Computed values

According to HSE, LiTaO2 (space group P63/mmc) has a calculated VBM–CBM gap of 2.7 eV.